pristine (010) facet of Pnma NiSi (smallest lattice constant b), surface Ni atom (bonded to 4 Si, and to C and In of the adsorbate; 0.4 Å above the adsorbate-free surface's top heavy atom) beside intact adsorbed InMe3, adsorption density 0.89 nm⁻² / r2SCAN ΔSCF on r2SCAN+rVV10 geometries (remark: its lab check passed, but had no case like this; the thin slab distorts; the surface is metastable, as it has a lower form; partly dissociated, with a bond stretched by over 18%; its calibration, in a metal, may not carry over; at best metastable, as a reacted form is lower) / Ni 2p3/2 core-level binding energy (CLBE, Fermi-level reference, aligned to one measured peak): 853.19 eV
bare NiAl(110) surface, surface Ni atom (bonded to 6 Al and 4 Ni, and to Hf of the adsorbate; 0.1 Å below the adsorbate-free surface's top heavy atom) beside intact adsorbed Hf(NMe2)4, adsorption density 1.08 nm⁻² / PBEsol ΔSCF on r2SCAN+rVV10 geometries (remark: its lab check passed, but had no case like this) / Ni 2p3/2 core-level binding energy (CLBE, Fermi-level reference, aligned to one measured peak): 852.98 eV / nickel 2p3/2 core-electron binding energy shift (ΔCEBE) from the same level in the substrate: 0.11 eV